Simulation summary

1. NbCrAl (Amm2): DFT-r2SCAN magnetic moment per atom 0.00 μ_B/atom
2. Pt2HfSi (Pnma): DFT-r2SCAN density 15.53 g/cm3, formation energy with respect to competing phases 28 meV atom⁻¹, cohesive energy 6.69 eV/atom, electronic density of states at the Fermi level N(E$_F$) 0.28 per eV per atom
3. ScAu$_2$Al(331) (Fm$\bar{3}$m): DFT (LDA) E$_{vac}$ − E$_F$ 4.51 eV
4. AgMg$_2$AlTe$_4$ (I$\bar{4}$2m): r2SCAN+rVV10 magnetic moment per atom 0.00 μ_B/atom
5. TaFePd6 (P4/mmm): DFT-r2SCAN largest atomic magnetic moment 3.56 μB, spontaneous magnetization 0.39 T, absolute value of the spin polarization at E$_F$ 40 %, energy change from FM to the most stable non-FM ordering 11 meV per magnetic atom
6. NaSnF$_5$ (C2/c): derived from the RPA on formation and cohesion (on r2SCAN's orbitals) formation energy per fluorine atom in the random phase approximation -3.88 eV
7. AlSiCN(100) (Pmm2): r2SCAN+rVV10 ionization energy 4.35 eV
8. CoNi$_3$Si$_4$ (Pm): DFT-r2SCAN magnetic moment per atom 0.00 μ_B/atom
9. FeAl$_6$ (Cmcm): phonons alone in r2SCAN, at 300 K electron mean free path λ at 300 K (r2SCAN) 7.0 nm
10. Fe$_2$Pt (I4/mmm): DFT-r2SCAN magnetic moment per atom 0.00 μ_B/atom
11. NaSr$_2$AlP$_3$(110) (C2/m): DFT-r2SCAN (remark: may be polar) E$_{surf}$ 0.74 J m-2
12. Ba$_3$Al$_3$N$_5$ (P$\bar{1}$): diffusion Monte Carlo on cohesion (with LDA's fixed nodes, against r2SCAN) diffusion Monte Carlo correction to the cohesive energy -0.07 eV/atom
13. Sr2Sc2O5 (Ima2): derived from DFT (r2SCAN) energy gap E$_g$ of the r²SCAN calculation used as input to G₀W₀ 3.73 eV
14. LaAg$_2$GaGe(112) (P4/nmm): DFT-r2SCAN E$_{vac}$ − E$_F$ 3.92 eV
15. elpasolite Cs$_2$KInF$_6$ (Fm$\bar{3}$m): DFT-r2SCAN magnetic moment per atom 0.00 μ_B/atom
16. magnesium tetraphosphide(111) (P2$_1$/c): DFT-r2SCAN (remark: may be polar) E$_{surf}$ 0.82 J m-2